DFT results

α-cristobalite SiO2(101) with 4.9 single silanols per nm², band of the rock of CH2 bonded to two C (mixed with the Si-O stretch of OH bonded to Ir and Si; bend of CH bonded to two C and Ir; the 2nd highest in wavenumber of 5 such; one mode per cell) at the reacting site after the step O-H* + Ir(EtCp)(cod) → O-Ir(cod)* + EtCpH (cod = 1,5-cyclooctadiene), 1.6 nm² cell / PBEsol (remark: such values missed their lab check in r2SCAN+rVV10; another conformer than in r2SCAN+rVV10; the product may have lower forms) / harmonic wavenumber: 821 cm-1